First-principles data

[rev-vdW-DF2] H2 on Si-terminated NiSi2(111) with 15.6 preadsorbed Si atoms per nm², slab cell with a surface area of 1.15 nm²: H-H bond length within the adsorbate = 0.75 Å